{"formula": "zinc-blende GaAs", "sg": "F-43m, No. 216", "case": "lanthanum on the gallium site", "xc": "DD-RSH-CAM", "remark": "this charge state isn't settled", "d_NN(La–As) at q = +2 [Å]": 2.86, "displacement of La from the lattice site in charge state +2 [Å]": 1.21, "d_NN(La–As) at q = 0 [Å]": 2.76, "displacement of La from the lattice site in charge state 0 [Å]": 1.18}